Computed values

We ran r²SCAN on Ti2NbC3 [P63/mmc] and found that its net magnetization is 0.00 μB per atom.